DFT results

Ta₂AuAl (P4/mmm), (110) slab, 4.0 Å film by MACE-MPA-0 (machine-learned potential) -> surface energy 1.91 J/m²
CaAu₂In₂ (I4/mmm), (100) slab, 8.6 Å film by WC (remark: doubtful: it includes the strain energy of another functional's geometry) -> surface energy 0.77 J/m²
ordered Cd₀.₄Zn₀.₆S₀.₆Se₀.₄ (Imm2), (100) slab, 4.0 Å film by PBEsol -> surface energy 0.35 J/m²
Ni2AuCuSn4 (P-3m1), (10-10) surface, 10.5 Å film by WC (remark: doubtful: it includes the strain energy of another functional's geometry) -> surface energy 1.06 J/m²
Hf₂Ga₂Al (Fdd2), (100) slab, 9.3 Å film by BLYP (remark: doubtful: it includes the strain energy of another functional's geometry) -> surface energy 1.11 J/m²
YIrGe (Pnma), (010) surface, 8.5 Å film by rev-vdW-DF2 (remark: doubtful: it includes the strain energy of another functional's geometry) -> surface energy 1.67 J/m²
MgHfAs₂ (R3̄m), (112̄0) slab, 5.7 Å film by MS1 (remark: doubtful: it includes the strain energy of another functional's geometry) -> surface energy 1.27 J/m²
Sc₄NiCu₃ (P4/mmm), (110) slab, 11.2 Å film by r2SCAN -> surface energy 1.41 J/m²